DFT results

crystal	symmetry	case	theory	result
Co7Ge2Si2	P-6m2, #187	-	PBEsol+DMFT	largest lasting moment of a d shell in the paramagnet 0.589 μB; largest instantaneous moment of a d shell 1.530 μB
TiV2Se6	-	neutral Ti-on-V antisite in a sheet, 27-atom cell	WC	density of states within about 0.4 eV of the Fermi level 0.420 states/eV per atom; spin polarisation near the Fermi level 48.71 %; largest spin moment on one atom 1.388 μB
RhNi	I41/amd, #141	(100) slab, 5.4 Å thick	DFT (r2SCAN)	theoretical band gap 0.0 eV
Ta2Mn3Ni	P63/mmc	-	DFT (LDA)	density of states within about 0.4 eV of the Fermi level 0.992 states/eV per atom
FeZn2	I41/amd	(001) surface, 16.3 Å film	DFT-PBEsol	theoretical band gap 0.0 eV
Mg3TiRh4	R-3m, #166	-	DFT (r2SCAN)	lattice constant a 4.365 Å; lattice constant c 21.25 Å; density 7.562 g/cm³; mean distance to the nearest neighbour 2.624 Å; shortest distance between two atoms 2.577 Å
CsNa2H2F	Immm, #71	(010) slab, 9.2 Å thick	HISS+SOC	theoretical smallest direct gap 4.278 eV
PbTe	-	(11-20) film, about 11 Å thick, with Ge for the outermost Pb	DFT (r2SCAN)	ionization potential 4.8 eV